DFT results

[r2SCAN meta-GGA] HfMgSn2 in R-3m, (10-10) face, 8.6 Å thick film: work function = 3.83 eV
[HSE06 hybrid DFT] C3Cr2Nb2Si in P3m1: formation energy = -0.21 eV/atom
[vdW-DF] Ca2Ir3Si in R-3m, neutral V_Ir, 24 atoms per supercell: density of states within about 0.4 eV of the Fermi level = 0.546 states/eV per atom
[DFT-LDA] Ir3PtSi4Y2 in C222: density of states within about 0.4 eV of the Fermi level = 0.470 states/eV per atom
[DFT (PBEsol)] AlCr4V, (101) slab, ≈8-Å-thick layer: computed band gap = 0.00 eV
[r2SCAN+D3(BJ)] PdPt5S6Te6 in Cm: formation energy = -0.38 eV/atom
[r2SCAN meta-GGA] CoI12Y7 in R-3, neutral V_Y (6-fold site), 40 atoms per supercell: mean outward shift of the defect site's first shell of neighbours = 0.146 Å, largest shift of a host atom = 0.200 Å
[DFT (PBEsol)] Hf6MoAl in I4/mmm: lowest optical phonon at the zone centre (negative if imaginary) = 96.12 cm⁻¹
[HSE06 hybrid DFT] AlMg5Pd in P4/mmm, In_Mg (14-fold site), on 1 of 20 sublattice sites: density of states within about 0.4 eV of the Fermi level = 0.296 states/eV per atom
[HSE06 hybrid DFT] stannite Cu2HgSnSe4 in I-42m, Si substituting for Cu, 1 in 8: computed widest gap near the Fermi level = 0.349 eV, computed gap between filled and empty levels = 0.000 eV; vs experiment: undoped Cu2HgSnSe4 (tetragonal, I-42m): band gap 0.17 eV
[optPBE-vdW] Co2EuP2 in I4/mmm (remark: doubtful: it includes the strain energy of another functional's geometry): formation energy = -0.88 eV/atom
[r2SCAN+D3(BJ)] α-GeO8P2Sr, neutral V_P, 48 atoms per supercell: computed widest gap near the Fermi level = 3.048 eV, computed gap between filled and empty levels = 0.872 eV
[HSE06 hybrid DFT] CsGaH4 in Pnma: computed widest gap near the Fermi level = 6.152 eV, computed gap between filled and empty levels = 6.152 eV
[MS-PBEl] Hf2Ir5Pt in Pbam, neutral V_Ir (site 3 of 3), 32 atoms per supercell, pure elements as reference (remark: doubtful: it includes the strain energy of another functional's geometry): formation energy = 3.23 eV
[r2SCAN meta-GGA] B2 CoSc, W_Sc, on 1 of 16 sublattice sites (remark: doubtful: the moment doesn't fit the electron count, so bands are partly filled on this k-mesh): net spin moment of the cell = 4.795 μB, largest spin moment on one atom = 1.093 μB
[r2SCAN meta-GGA] W2N3, sheet: work function = 7.14 eV
[HSE06 hybrid DFT] Ca3Mo2O10Pb in Pmm2: computed band gap = 3.44 eV
[r2SCAN meta-GGA] HfFeNiSi2 in I-4m2, (100) surface, 3.7 Å film: surface energy = 2.32 J/m2
[MACE-MPA-0 (machine-learned potential)] AsHgSbSr2 in Cmc2_1: lowest optical phonon at the zone centre (negative if imaginary) = 39.16 cm⁻¹
[DFT (PBEsol)] CuLuO2 in P6_3/mmc, Ti_Lu, on 1 of 8 sublattice sites: substitution energy = 2.25 eV
[rev-vdW-DF2] Ba2Ge4InPt2Sn in P4mm: density of states within about 0.4 eV of the Fermi level = 0.358 states/eV per atom
[HSEsol] Pt3Pd7 in C2/m, (100) surface, 20.6 Å film: computed band gap = 0.00 eV
[r2SCAN+rVV10] ClCs2CuI5Mn in Fmm2 (remark: doubtful): net magnetic moment = 0.40 μB/atom
[RS-DDH] GaI4Y in C2/m, neutral V_I (next to 2 Ga and 1 Y), 36 atoms per supercell (remark: doubtful): net spin moment of the cell = 1 μB
[HSE06 hybrid DFT] La2PoH4 in R-3m: computed widest gap near the Fermi level = 2.154 eV, computed gap between filled and empty levels = 2.154 eV
[r2SCAN meta-GGA] SrScIn, (100) film, about 7 Å thick (on the ordered crystal's own axes), with Al for the outermost In: work function = 3.25 eV
[MACE-MPA-0 (machine-learned potential)] Cu2Pt3 in P4/m: lowest optical phonon at the zone centre (negative if imaginary) = 81.50 cm⁻¹
[SevenNet-0 (machine-learned potential)] Cu2PdSc3Zn3 in P-62m: bulk modulus = 96 GPa
[r2SCAN meta-GGA] Cs2F6KMo in Fm-3m, neutral V_Cs, 30 atoms per supercell, pure elements as reference: formation energy = 2.98 eV
[r2SCAN meta-GGA] YAg4Al8 in C2/m, neutral Ag vacancy, 26-atom cell: largest shift of a host atom = 0.169 Å
[HSE06 hybrid DFT] TiHf2C2N in P3m1, neutral C vacancy (next to 3 Hf and 3 Ti), 24-atom cell: density of states within about 0.4 eV of the Fermi level = 0.203 states/eV per atom
[rVV10] CrS8Sb3 in R-3m, neutral Cr_Sb, 24 atoms per supercell: density of states within about 0.4 eV of the Fermi level = 0.382 states/eV per atom, spin polarisation near the Fermi level = 15.87 %, net spin moment of the cell = 6.915 μB, largest spin moment on one atom = 2.617 μB